Calculated properties

## RhPtSr2N2 (Pmmm, no. 47)
DFT-r2SCAN results
imaginary dielectric function ε_2 (interband only) at 0.5 eV: 28
imaginary dielectric function ε_2 (interband only) at 0.75 eV: 12
imaginary dielectric function ε_2 (interband only) at 1 eV: 5.3
imaginary dielectric function ε_2 (interband only) at 1.25 eV: 5.1
imaginary dielectric function ε_2 (interband only) at 1.5 eV: 4.4
imaginary dielectric function ε_2 (interband only) at 2 eV: 3.6

## Cd(NO3)2·4H2O (Fdd2, no. 43)
r2SCAN+rVV10 results
mean Bader effective charge Q_B of N: 0.90 e
mean Bader effective charge Q_B of H: 0.64 e
mean Bader effective charge Q_B of Cd: 1.45 e
mean Bader effective charge Q_B of O: -0.83 e

## NpAg2Na2S4 (C2/m, no. 12)
r2SCAN shifted to the HSE06 gap results
refractive index at 589 nm approximately along c*: 2.39
refractive index n along [010] at λ = 589 nm: 2.61
n (λ = 589 nm, E at 7° to a): 2.83

## PdIr5Y6 (Immm, no. 71)
DFT-r2SCAN results
resistivity–mean free path product along the worst axis: 27.4 ×10⁻¹⁶ Ω m²

## Sc4SiTeSe2 (P2/m, no. 10)
DFT-r2SCAN results
shear modulus μ: 49.7 GPa
elastic modulus: 123 GPa
Poisson's ratio: 0.24
theoretical density: 4.70 g/cm³
modulus of hydrostatic compression: 78.0 GPa
universal anisotropy factor A_U: 0.46

## NdPrGeI2 (P3m1, no. 156)
r2SCAN+rVV10 results
formation energy per atom: -1.4 eV atom⁻¹

## C20H16N2O8 (P-1, no. 2)
r2SCAN+rVV10 results
stiffness coefficient c11: 26.0 GPa
stiffness coefficient c12: 13.0 GPa
stiffness coefficient c13: 8.5 GPa
stiffness coefficient c22: 20.5 GPa
stiffness coefficient c23: 9.7 GPa
stiffness coefficient c33: 25.2 GPa

## Os4Ba11O24 (I41/a, no. 88)
DFT-HSE06 results
calculated smallest direct gap: 1.34 eV